Computed values

At the phonons alone in PBEsol, with the spins held in order, at 300 K level, monoclinic Cr2TlTe4 (No. 12) shows an intrinsic (phonon-limited) resistivity ρ at room temperature of 78.37 μΩ·cm and an electron MFP for e-ph scattering ℓe-ph(300 K) of 9.6 nm.